{"formula": "rhombohedral NbSeBr", "sg": "R3m, No. 160", "case": "start: r²SCAN", "xc": "G0W0 from r2SCAN", "minimum direct gap from r²SCAN-based G₀W₀ [eV]": 0.95, "r2SCAN-based G0W0 direct–fundamental gap difference [eV]": 0.03}
{"formula": "tetragonal neodymium ruthenium aluminum boride Nd2Ru2Al2B", "sg": "I4/mmm, No. 139", "xc": "PBE", "ΔHf [eV per atom]": -0.53}
{"formula": "PbCu2SiS4", "sg": "I-42m", "xc": "r²SCAN", "ΔHf [eV per atom]": -0.55}
{"formula": "ThC2Cl2", "sg": "Pmmn", "xc": "HSE06", "calculated direct gap Eg^dir [eV]": 3.33}
{"formula": "monoclinic ruthenium iridium sulfide RuIr2S4", "sg": "C2/m, No. 12", "xc": "r²SCAN", "ΔHf [eV per atom]": -0.34}
{"formula": "TiCrBeB3", "sg": "Pbam", "xc": "r²SCAN", "V/N [Å3/atom]": 8.5}
{"formula": "HfGeBr6", "sg": "R-3", "xc": "HSE06+D3", "V/N [Å3/atom]": 28.7}
{"formula": "tetragonal sodium manganese antimonide Na3Mn4Sb4", "sg": "P4mm, No. 99", "case": "double counting: fixed, kelvin: 600", "xc": "PBEsol+DMFT at 600 K with a fixed double counting, paramagnetic", "DMFT gap in the paramagnetic phase [eV]": 0.0, "maximum persistent local moment μ_loc (one Cartesian component, paramagnetic DMFT) [Bohr magnetons]": 3.8, "max. local √⟨m_z²⟩ (DMFT) [Bohr magnetons]": 3.94}